Simulation summary

At the a hydrogen-like model (on r2SCAN's band mass) level, the copper vacancy in stannite-type Cu2CdSiTe4 (remark: a hydrogen-like estimate) shows an energy of the defect's acceptor level (E_VBM = 0) of 0.05 eV and a deepest defect energy level (above the VBM or below the CBM, whichever is closer) of 0.05 eV.

At the r2SCAN+rVV10, against HSE06's band edges level, sodium substituting for cadmium in tetragonal Cd4 Mg1 S5 in I-4 shows an energy of the defect's acceptor level (E_VBM = 0) of 0.55 eV and a deepest defect energy level (above the VBM or below the CBM, whichever is closer) of 0.55 eV.